DFT results

Formula & System & Method & Minimum Be–O interatomic distance in charge state 0 [Å] & Displacement of Be from the lattice site in charge state 0 [Å] & Minimum Be–O interatomic distance in charge state -2 [Å] & Displacement of Be from the lattice site in charge state -2 [Å] \\
\hline
argutite (GeO2) & Be replacing Ge (Be_Ge) & DD-RSH-CAM & 1.58 & 0.82 & 1.86 & 0.03 \\